Computed values

PBEsol on HSE06 geometries run on diamond cubic elemental silicon, C interstitial next to substitutional Sn, charge +1, spin 1/2, about Cs symmetry, nucleus: Si with 1 C at 1.83 Å, 3 Si at 2.33 to 2.65 Å and 1 Sn at 2.70 Å, 1.83 Å from the atom with the most spin (remark: sensitive to the k-mesh) finished: atomic spin population (Voronoi partitioning) = 0.017 electrons